| compound | space group | case | functional | remark | migration barrier (within the (001) plane) [eV] | upper bound on the migration barrier (in all three dimensions) [eV] | top of the highest hop in which the guest moves (above the lowest guest-vacancy pair) [eV] |
|---|---|---|---|---|---|---|---|
| TaN | P-62m | sodium diffusion by exchange with a vacancy, on Ta's site, paired with a vacancy of Ta | PBEsol on r2SCAN geometries | not checked against measurements; activation energies built on it missed their lab check | 4.10 | 4.53 | 1.35 |